orthorhombic ZrRhPdPt (No. 47); BEEF-vdW (remark: without LO-TO splitting); highest zone-center phonon: 194 cm-1
α-tungstic oxide (No. 130), uniaxial [110] strain of -1.5%; PET-OMAD-S (machine-learned potential) (remark: without LO-TO splitting); highest zone-center phonon: 1051 cm-1
orthorhombic CaRuZn (No. 74); PET-OMAD-S (machine-learned potential) (remark: without LO-TO splitting); highest zone-center phonon: 243 cm-1
Heusler TaNi$_{2}$Al, +0.5% isotropic strain within the (001) plane; EAM (force field) (remark: without LO-TO splitting); highest zone-center phonon: 277 cm-1
Sn2S2SeTe (P3m1); HSE06+D3(BJ) (remark: without LO-TO splitting); highest zone-center phonon: 330 cm-1
Zr3MoIn2C2 (P3m1); PBEsol (remark: without LO-TO splitting); highest zone-center phonon: 606 cm-1
rhombohedral In$_{2}$Al$_{3}$As$_{3}$P$_{2}$ (No. 160), under an applied pressure of 1.5 GPa; PBEsol (remark: without LO-TO splitting); highest zone-center phonon: 451 cm-1
rhombohedral CaPtAl$_{2}$ (No. 160); PBEsol (remark: without LO-TO splitting); highest zone-center phonon: 356 cm-1
trigonal CsTiO$_{6}$I (No. 149), -2% isotropic strain within the (0001) plane; r2SCAN (remark: without LO-TO splitting); highest zone-center phonon: 711 cm-1
orthorhombic MgGaAlO$_{4}$ (No. 74), constrained to the MgInAlO$_{4}$ lattice; HSE06 (remark: without LO-TO splitting); highest zone-center phonon: 650 cm-1
V5Pt (Cmmm); MACE-MPA-0 (machine-learned potential) (remark: without LO-TO splitting); highest zone-center phonon: 258 cm-1
tetragonal Ta$_{4}$Mo$_{3}$ (No. 139); MACE-MPA-0 (machine-learned potential) (remark: without LO-TO splitting); highest zone-center phonon: 224 cm-1
tetragonal LiTi$_{2}$Ir$_{3}$ (No. 123); PBEsol (remark: without LO-TO splitting); highest zone-center phonon: 545 cm-1
monoclinic Sn$_{3}$Si$_{5}$GeC$_{3}$ (No. 8), -1.5% isotropic strain within the (001) plane; PET-OMAD-S (machine-learned potential) (remark: without LO-TO splitting); highest zone-center phonon: 725 cm-1
SnHfTa2S8 (P2/m); rVV10 (remark: without LO-TO splitting); highest zone-center phonon: 338 cm-1
rhombohedral calcium zirconium trioxide (CaZrO$_{3}$) (No. 148); r2SCAN (remark: without LO-TO splitting); highest zone-center phonon: 654 cm-1
tetragonal La$_{2}$Zn$_{2}$PSbO$_{2}$ (No. 99), uniaxial [100] strain of +1.5%; GAM (remark: without LO-TO splitting); highest zone-center phonon: 383 cm-1
orthorhombic HfSi$_{3}$CGe$_{3}$ (No. 25); r2SCAN (remark: without LO-TO splitting); highest zone-center phonon: 674 cm-1
hexagonal RuZn$_{2}$Ge (No. 194); HSE06 (remark: without LO-TO splitting); highest zone-center phonon: 309 cm-1
cubic Co$_{2}$CuAl (No. 225), constrained to the Rh$_{2}$CuAl lattice; MACE-MPA-0 (machine-learned potential) (remark: without LO-TO splitting); highest zone-center phonon: 219 cm-1
Co2Zn2Ge (P-3m1); HSE12 (remark: without LO-TO splitting); highest zone-center phonon: 290 cm-1
tetragonal AgLiHgSiTe$_{4}$ (No. 82); PBEsol (remark: without LO-TO splitting); highest zone-center phonon: 359 cm-1
cubic Na$_{3}$AgI$_{3}$Br (No. 221); PBEsol (remark: without LO-TO splitting); highest zone-center phonon: 166 cm-1
rhombohedral B$_{2}$Al$_{2}$P$_{3}$Sb (No. 160); r2SCAN (remark: without LO-TO splitting); highest zone-center phonon: 749 cm-1